low-density amorphous InGaZnO4 (5.24 g/cm³), metal with the most spin at an O vacancy (charge +1) by LAK on r2SCAN geometries (remark: not checked against measurements; a learned potential made the glass; the isotropic part lacks core polarization; such forms are almost never the stable ones; some sites may ionize in a larger cell) => isotropic ¹¹⁵In hyperfine coupling (mean over 12 sites where that is In) 3484 MHz, ¹¹⁵In contact hyperfine constant (min over sites where that atom is In, N = 12) 1770 MHz, isotropic part of the ¹¹⁵In hyperfine tensor (highest across 12 sites where the atom concerned is In) 5711 MHz, scatter (1σ) of the isotropic ¹¹⁵In hyperfine coupling (over 12 sites where that is In) 1212 MHz